| Crystal | Space group | Case | Functional | Remark | Ionization energy [eV] | experiment |
|---|---|---|---|---|---|---|
| orthorhombic FeB2 | No. 62 | (010) slab, top layer B, then Fe, from the bulk band edges | DFT-r2SCAN | - | 5.63 | - |
| LaMn4O(BO3)3 | Cm | (010) surface, ending in O over B, from the bulk band edges | r2SCAN+U | - | 6.71 | - |
| trigonal Li2CeP2 | No. 164 | (10-12) slab, top layer P, then Li, from the bulk band edges | DFT-r2SCAN | - | 4.61 | - |
| tetragonal In2TeS2 | No. 109 | (001) slab, top layer half a layer of In, then 2 S, from the bulk band edges | r2SCAN+rVV10 | - | 6.14 | - |
| BaAl4S7 | Pmn21 | (100) surface, ending in half a plane of BaS over AlS2, from the bulk band edges | DFT-HSE06 | - | 6.16 | - |
| NaCl-type BaO | - | (110) slab, top layer half a layer of BaO, then BaO, from the bulk band edges | DFT-r2SCAN | - | 3.18 | BaO (Fm-3m): ionisation energy 5 eV (photoemission threshold) |
| orthorhombic ScAsSe | No. 62 | (001) slab, top layer Sc, then Se, from the bulk band edges | DFT-r2SCAN | - | 5.10 | - |
| Ba2TiSe4 | P21/m | (10-1) surface, ending in Ba over Se, from the bulk band edges | r2SCAN+rVV10 | - | 4.51 | - |
| C7H3NO4Pb | P21/c | (10-1) surface, ending in H (out of OH2) over O (out of CO), CH, C, O, half a plane of Pb2C4, O, C (out of CO), C, OH (out of OH2) and N, from the bulk band edges | r2SCAN+rVV10 | - | 6.21 | - |
| cubic perovskite RbMnCl3 | - | (211) slab, top layer half a layer of Cl, then RbMnCl, from the bulk band edges | DFT-HSE06 | - | 8.17 | - |
| orthorhombic Ba3Sb4 | No. 43 | (101) slab, top layer Sb, then Sb and Ba, from the bulk band edges | r2SCAN+rVV10 | - | 3.77 | - |
| hexagonal AgAlO2 | No. 194 | (21-30) slab, top layer AgO2, then 2 Al, from the bulk band edges | DFT-HSE06 | - | 5.93 | - |
| cubic Ga4Sb3As | No. 215 | (110) slab, top layer Ga2Sb2, then Ga2SbAs, from the bulk band edges | DFT-HSE06 | - | 4.88 | - |
| monoclinic K2Ni(SO4)2·6H2O | No. 14 | (001) slab, top layer H, then half a layer of H, OH, 2 O, KH and SO2H, from the bulk band edges | DFT-HSE06 | - | 7.40 | - |
| trigonal Ca3Mg2Cu2As4 | No. 164 | (10-11) slab, top layer As, then Ca, from the bulk band edges | DFT-r2SCAN | - | 3.61 | - |
| tetragonal Sr3Ti2O5F4 | No. 139 | (101) slab, top layer half a layer of Sr, then O, from the bulk band edges | DFT-HSE06 | - | 5.31 | - |
| monoclinic InSb3S6 | No. 11 | (10-1) slab, top layer S, then Sb (out of SbS) and S, from the bulk band edges | DFT-HSE06 | - | 5.91 | - |
| triclinic Ge5Si11 | No. 1 | (010) slab, top layer Si, then Ge, Si, Si and Ge, from the bulk band edges | DFT-HSE06 | - | 4.72 | - |
| triclinic Fe11O12 | No. 2 | (010) slab, top layer Fe3O4, then Fe4O3, from the bulk band edges | r2SCAN+U | - | 4.56 | - |
| monoclinic Ag2CdSiTeS3 | No. 8 | (111) slab, top layer Ag, then S, from the bulk band edges | DFT-HSE06 | - | 5.76 | - |
| orthorhombic Tm2ZnS4 | No. 62 | (001) slab, top layer Zn, then half a layer of S, S and 4 Tm, from the bulk band edges | DFT-r2SCAN | 4f levels left out | 6.33 | - |
| monoclinic SrSe2F10 | No. 15 | (111) slab, top layer F, then half a layer of F, F (out of SeF2), half a layer of F, half a layer of F, SeF (out of SeF2), half a layer of F, Se and Sr, from the bulk band edges | DFT-HSE06 | - | 10.16 | - |
| monoclinic AgSnF5 | No. 15 | (10-2) slab, top layer F, then AgSnF3, from the bulk band edges | DFT-HSE06 | - | 7.76 | - |
| ZnAl2O4 spinel | No. 227 | (110) slab, top layer half a layer of Al, then O, from the bulk band edges | DFT-HSE06 | - | 7.40 | - |